According to HSE06-D3(BJ)//r2SCAN+rVV10 with a CCSD(T) cluster correction, the reaction O-H* + SiH3(NiPr2) → O-SiH2(NiPr2)* + H2 (first ligand exchange) on amorphous SiO2 with 4.1 OH per nm² (1.45 nm² cell) (remark: r2SCAN+rVV10 missed its lab check on barriers; one patch of a glass that a learned potential made) has an activation barrier (from the adsorbed state) of 1.81 eV.
According to HSE06-D3(BJ)//r2SCAN+rVV10, the etch step (*Ge)2(*GeH)Ge(SH) + HF(g) + H2O(g) → (*Ge)2GeF(SH) + *GeH2 + H2O(g) (HF breaking the Ge-Ge dimer bond, with H2O as the proton's relay) on Ge(100)-(2×1) bearing one H and one SH per dimer, with the SH groups lined up along one side of the row (site Ge coordinated initially by S (2.26 Å) plus Ge (2.45, 2.46, 2.50 Å), 1.28 nm² surface cell) (remark: r2SCAN+rVV10 missed its lab check on barriers) has an activation barrier (from the adsorbed state) of 1.66 eV, a transition-state energy (relative to the separated reactants) of 0.61 eV and a reverse barrier (from the adsorbed products) of 1.12 eV.
At the r2SCAN+rVV10 level, the etch step (*Si)3SiH + NF2(g) → (*Si)3Si• + NHF2(g) (NF2• taking H) on (111)-oriented silicon in which every top surface atom carries one H atom (1.15 nm² supercell) (remark: this method missed its lab check on barriers; semilocal DFT tends to lower or remove radicals' barriers) shows an activation barrier (from the adsorbed state) of 0.41 eV, a transition-state energy (relative to the separated reactants) of 0.29 eV, a reverse barrier (from the adsorbed products) of 0.28 eV and an overall barrier (largest rise from any state to a later one, desorption included) of 0.41 eV.